Calculated properties

r2SCAN+D3(BJ) gives a tellurium atom occupying a sulfur lattice site (next to 3 Sn) in Sn₃VS₄Se₄ [P2/m, no. 10] (on 1 of 8 sublattice sites) a density of states within about 0.4 eV of the Fermi level of 0.291 states/eV per atom, a spin polarisation near the Fermi level of 41.62 %, a net spin moment of the cell of 2.073 μB and a largest spin moment on one atom of 1.365 μB.